Crystal  Case  Method  Remark  Isotropic hyperfine coupling A_iso of the ⁷³Ge nucleus [MHz]  ⁷³Ge axial hyperfine parameter b (defined by A∥ = a + 2b) [MHz]
Ge  vanadium at a substitutional site, at the measured lattice, charge -1, spin 1, about Td symmetry, nucleus: Ge with 4 Ge at 2.45 Å, 8.0 Å from the atom with the most spin, mean of 12 alike  r2SCAN on HSE06 geometries  the isotropic part lacks core polarization  0.64  0.07